Calculated properties

- γ-Ca2SiO4 (Pnma): r²SCAN mean on site force constant (Ca) 148 N/m, mean on site force constant (Si) 721 N/m, mean on site force constant (O) 261 N/m
- rock-salt cadmium oxide: r²SCAN mean on site force constant (Cd) 131 N/m, mean on site force constant (O) 106 N/m
- Mg4ZnSe5 (No. 160): r2SCAN+rVV10 mean on site force constant (Mg) 104 N/m, mean on site force constant (Zn) 84 N/m, mean on site force constant (Se) 118 N/m
- Rb2Li2SiO4 (P-1): r²SCAN mean on site force constant (Rb) 49 N/m, mean on site force constant (Li) 91 N/m, mean on site force constant (Si) 715 N/m, mean on site force constant (O) 244 N/m
- KCrO2 (potassium chromite) (No. 166): r2SCAN+U mean on site force constant (K) 80 N/m, mean on site force constant (Cr) 327 N/m, mean on site force constant (O) 194 N/m
- Ba2RuOF6 (No. 9): r²SCAN mean on site force constant (Ba) 92 N/m, mean on site force constant (Ru) 633 N/m, mean on site force constant (O) 282 N/m, mean on site force constant (F) 95 N/m
- NiB (Pnma): r²SCAN mean on site force constant (Ni) 168 N/m, mean on site force constant (B) 208 N/m
- PdSb2F12 (palladium(II) hexafluoroantimonate) (No. 2): r2SCAN+rVV10 mean on site force constant (Pd) 323 N/m, mean on site force constant (Sb) 775 N/m, mean on site force constant (F) 169 N/m
- Zn7P10 (No. 43): r²SCAN mean on site force constant (Zn) 89 N/m, mean on site force constant (P) 195 N/m
- CaNb2O3(PO4)2 (No. 15): r²SCAN mean on site force constant (Ca) 123 N/m, mean on site force constant (Nb) 513 N/m, mean on site force constant (P) 980 N/m, mean on site force constant (O) 311 N/m
- Ca6HfS8 (No. 225): r²SCAN mean on site force constant (Ca) 91 N/m, mean on site force constant (Hf) 174 N/m, mean on site force constant (S) 105 N/m
- Mg2TiSnO6 (No. 146): r²SCAN mean on site force constant (Mg) 173 N/m, mean on site force constant (Ti) 351 N/m, mean on site force constant (Sn) 429 N/m, mean on site force constant (O) 216 N/m